Q: What does r²SCAN+rVV10 give for a full inhibitor layer of (diethylamino)trimethylsilane (bound by SiMe3(NEt2) → SiC7H18N* + ½ H2) on bare TiN(100) slab (1.78 nm² periodic slab, molecular surface concentration 1.7 nm⁻²) (remark: this layer may not form)?
A: The mean C-Ti bond length to the surface is 2.19 Å, the mean N-Ti bond length to the surface is 2.59 Å, the average Bader charge on each molecule's largest adsorbed fragment is -0.61 e and the dipole moment change per cell with respect to the uninhibited surface (positive end outward = positive) is 0.01 e Å.